Within PBEsol0, a N-on-O substitution in tetragonal LiNaSeO4 [#82] (with 6.25% nitrogen) is found to have a computed maximum bandgap in the neighbourhood of the Fermi energy of 3.679 eV, a computed electronic gap between occupied and empty levels of 3.679 eV, a total magnetization of the cell of 1 Bohr magnetons and a largest on-site spin moment of 0.588 Bohr magnetons.

Within r2SCAN+D4, an Al-on-Zn substitution in tetragonal ordered Cd0.5Zn0.5O [#122] (1 in every 8 substituted) is found to have a computed maximum bandgap in the neighbourhood of the Fermi energy of 0.441 eV and a computed electronic gap between occupied and empty levels of 0.000 eV.